Computed values

crystal, symmetry, case, theory, substitution energy E_sub [eV]
Zn2GeSiAs4, I-42m, "Ga substituting for Si, 1 in 4", PET-OMAD-S (machine-learned potential), -0.2
TiPdSi, "Pnma, #62", "silver on the palladium site, substituted fraction x = 1/8", GAM, 2.0
A15 Ti3Au, -, "hafnium on the titanium site, substituted fraction x = 1/24", SevenNet-l3i5 (machine-learned potential), 0.3
Ca6Pd5, C2/m, "Cu substituting for Pd (site 1 of 3), 1 in 15", HSE, 1.5